Computed values

With DFT-r2SCAN, we obtain for Cu7Ag (P4/mmm) a magnetization M of 0.00 μB per atom.
With DFT-r2SCAN, we obtain for the B_{i} defect in Ni2Sn (P6_3/mmc) a binding energy of a single interstitial B atom of -0.72 eV, a volume occupied by a single inserted B atom of 12.1 Å3 and a change in total magnetic moment of the cell on adding one B atom of 0.00 μ_B.
Calculations on ZnIn2GeO6 (R3) with DFT-r2SCAN yield a calculated density of 6.87 g/cm^3, a formation energy with respect to competing phases of 45 meV atom⁻¹ and a cohesive energy Ec of 4.46 eV/atom.
With DFT-r2SCAN, we obtain for MnPd3Cu4 (P4/mmm) a formation enthalpy of -0.17 eV/atom.
With DFT-r2SCAN, we obtain for a (0 1 1) slab of HfMoN2 (Pnma) a vacuum work function of 2.89 eV.
With r²SCAN+rVV10, for its lowest face, we obtain for Mn2NbS6 (C2/m) a surface energy of 0.17 J m-2 and a work function of 5.50 eV.
With DFT-PBEsol, we obtain for a (1 0 1) slab of TlCu4Se3 (P4/mmm) a vacuum work function of 4.51 eV.
With DFT-HSE06, we obtain for Er2Si2O7 (C2/m) a formation enthalpy of -3.40 eV/atom.
With DFT-r2SCAN, we obtain for Tl2Zr3Te6 (C2/m) a volume per atom of 33.0 Å³/atom.
With TASK, we obtain for KCdGeAs2 (P-1) a calculated smallest vertical gap minus fundamental gap at the TASK level of 0.13 eV.
Calculations on B2 IrAl (Pm-3m) with derived from VASP (r²SCAN), and from the RPA on the lowest face (on RPBE's orbitals, with r²SCAN's relaxation) yield a shear modulus × atomic spacing / surface energy (RPA) of 14.3.
Calculations on the (101) surface of Cd5Se4S (I-4m2) with DFT-r2SCAN yield a surface formation energy of 0.45 J m-2.